Simulation summary

Crystal	Symmetry	System	Theory	Remark	Result
In₆GaBi	P4/mmm, no. 123	-	HSE06	-	density of states within about 0.4 eV of the Fermi level 0.406 states/eV per atom
Sn₄GeSi₉	Cm, no. 8	Va(Sn)⁰ defect (site 2 of 4), 42-atom cell	PBEsol	-	density of states within about 0.4 eV of the Fermi level 0.183 states/eV per atom
TiO	P-62m	Ta substituting for Ti (6-fold site), 1 in 18	PBEsol	-	density of states within about 0.4 eV of the Fermi level 0.414 states/eV per atom
Sc₆RuCo	I4/mmm, no. 139	Va(Sc)⁰ defect (4-fold site), 32-atom cell	HSE06	-	density of states within about 0.4 eV of the Fermi level 0.546 states/eV per atom; spin polarisation near the Fermi level 48.22 %; largest spin moment on one atom 1.598 μB
PdAgF₄	C2/c, no. 15	Cl(F) defect (2-fold site), 1 in 16	HSE06	doubtful: the average over energy may be far from the value at the Fermi level itself, and can even change the other way	density of states within about 0.4 eV of the Fermi level 0.179 states/eV per atom
TaNbMo6	P4/mmm	W substituting for Nb, 1 in 4	r2SCAN+rVV10	-	density of states within about 0.4 eV of the Fermi level 0.463 states/eV per atom
TiIrP	Pnma, no. 62	Oᵢ⁰ defect, 24-atom cell	r2SCAN	-	density of states within about 0.4 eV of the Fermi level 0.340 states/eV per atom
HfTiAsP	P-3m1, no. 164	Pb(As) defect, 1 in 8	PBEsol	-	density of states within about 0.4 eV of the Fermi level 0.378 states/eV per atom